First-principles data

Calculations on one In atom on free-standing monolayer 1H-MoS2 with two S vacancies, one in each face and as close as they can be, at 6% biaxial tension (at its deepest site) with r2SCAN+rVV10 yield an atom-to-midplane distance of the sheet of 0.00 Å, an electrons lost by In according to Bader charge analysis of 0.27 e, a Hirshfeld spin moment of In of 0.08 Bohr magnetons, a total magnetisation of 1 Bohr magnetons and a shortest In–Mo distance d_min of 2.74 Å.
With r2SCAN+rVV10, we obtain for one C atom on free-standing monolayer 1H-WS2 with two S vacancies, one in each face and as close as they can be (where it lands) a distance to the membrane center plane of 0.69 Å, an atoms-in-molecules (Bader) charge of the carbon atom of -1.27 e, a magnetic moment on C within the projector augmented-wave sphere of 0.00 Bohr magnetons, a smallest separation between the guest carbon and any tungsten atom of the host sheet of 1.97 Å, a maximal single-atom displacement in the host sheet of 0.21 Å and a total magnetization of 0.00 Bohr magnetons.
With r2SCAN+rVV10, we obtain for one argon atom on suspended defect-free monolayer 1H-WSe2 (transition-state structure for through-plane transport) (remark: bonds of the sheet break open; new bonds form within the sheet) a distance to the membrane center plane of 1.06 Å, an atoms-in-molecules (Bader) charge of the argon atom of -0.08 e, a smallest separation between the guest argon and any tungsten atom of the host sheet of 2.37 Å, an aperture expansion (mean in-plane nearest-neighbor displacement away from the guest) of 1.59 Å, a maximal single-atom displacement in the host sheet of 1.62 Å and a strain energy of the sheet of 7.37 eV.
Calculations on one fluorine atom on suspended defect-free monolayer 1H-MoS2 (transition-state structure for through-plane transport) with r2SCAN+rVV10 (remark: bonds of the sheet break open) yield a distance to the membrane center plane of 0.97 Å, an atoms-in-molecules (Bader) charge of the fluorine atom of -0.72 e, a magnetic moment on F within the projector augmented-wave sphere of 0.09 Bohr magnetons, a smallest separation between the guest fluorine and any molybdenum atom of the host sheet of 2.05 Å, a maximal single-atom displacement in the host sheet of 0.94 Å and a strain energy of the sheet of 3.50 eV.
Calculations on a lone Cl atom on free-standing graphene missing two adjacent carbon atoms (transition-state structure for through-plane transport) with r2SCAN+rVV10 (remark: bonds of the sheet break open) yield a distance to the membrane center plane of 0.56 Å, an atoms-in-molecules (Bader) charge of the chlorine atom of 0.11 e, a magnetic moment on Cl within the projector augmented-wave sphere of 0.02 Bohr magnetons, a smallest separation between the guest chlorine and any carbon atom of the host sheet of 1.73 Å, a maximal single-atom displacement in the host sheet of 0.60 Å and a strain energy of the sheet of 2.66 eV.
Calculations on one C atom on freestanding graphene perforated by a six-carbon, single-hexagon pore (at the landing position) with r2SCAN+rVV10 yield a distance to the membrane center plane of 0.00 Å, an atoms-in-molecules (Bader) charge of the carbon atom of -0.03 e, a magnetic moment on C within the projector augmented-wave sphere of 0.74 Bohr magnetons, a shortest distance from the guest C to the sheet's C of 1.46 Å, a maximal single-atom displacement in the host sheet of 0.25 Å and a total magnetization of 2 Bohr magnetons.